Task: estimate the DFT-r2SCAN result for Hf-site Ta in amorphous Hf41Si11N48 (mean over sites) (remark: not checked against measurements; a learned potential made the glass; the electronic state varies in some hops; sites were chosen for an easy hop of the host's atom).
Answer: ΔE‡ for the hop into a neighboring Hf vacancy 1.84 eV and vacancy-assisted diffusion activation energy measured from the Hf self-diffusion value (difference of migration barriers, less the binding to the vacancy) 0.20 eV